Calculated properties

polar o-HfO2 with 12.5% of the cations replaced by Ce, (001) film at -2% biaxial strain, one quasi-random Hf28Ce4O64 cell / r2SCAN+rVV10 / effective CN of Ce: 6.8 / average bond length of Ce: 2.252 Å / effective CN of Hf: 6.8 / average bond length of Hf: 2.120 Å / effective CN of O: 3.4 / average bond length of O: 2.130 Å